Computed values

Crystal, Symmetry, Case, Method, Remark, Substitution energy [eV]
monoclinic Sr₃Pt₇Au₂, C2/m, "substitutional Ag impurity at the Au site, 1 in 6", vdW-DF-cx, doubtful: it includes the strain energy of another functional's geometry, 0.21